{"formula": "Ru₈Ge₂BP", "sg": "I4mm", "xc": "r²SCAN", "remark": "doubtful: the cell and its end members may not have kept one structure", "excess enthalpy over a mechanical mixture of P4mm Ru₄GeP and P4mm Ru₄GeB [meV atom⁻¹]": 5.779}
{"formula": "MoSSe", "sg": "C2/m", "xc": "BLYP", "m_h* (harmonic average over directions) [mₑ]": 0.848}
{"formula": "W3MoSe4Te4", "sg": "Pmm2", "case": "As substituting for Te (next to 1 Mo and 2 W), 1 in 8", "xc": "PBE+D3(BJ)", "substitution energy [eV]": 0.69}
{"formula": "alpha-cristobalite GeO2", "sg": "P41212", "case": "(100) surface, 7.5 Å film", "xc": "PBEsol+D3(BJ)", "remark": "doubtful: it includes the strain energy of another functional's geometry", "γ_surf [J m⁻²]": 0.49}